Ga1 Mn2 Zn5 [Pbam] by LDA => average DOS within approximately ±0.4 eV of the Fermi level 0.507 states/eV per atom, spin polarization near the Fermi level -8.39 %, maximum atom-resolved spin moment 2.560 μB
Co1 Cr1 Mn2 [P4/mmm] by r²SCAN (remark: doubtful) => average DOS within approximately ±0.4 eV of the Fermi level 0.363 states/eV per atom, spin polarization near the Fermi level 50.50 %, maximum atom-resolved spin moment 3.320 μB
CrIn2Se4 [Imma], neutral In-on-Se antisite (next to 2 Cr and 2 In), 28-atom cell by GGA-PBEsol => average DOS within approximately ±0.4 eV of the Fermi level 0.351 states/eV per atom, spin polarization near the Fermi level -3.50 %, cell spin magnetic moment 13.3 μB, maximum atom-resolved spin moment 3.087 μB
MAX-phase Mo₂GaC by vdW-DF2 => average DOS within approximately ±0.4 eV of the Fermi level 0.685 states/eV per atom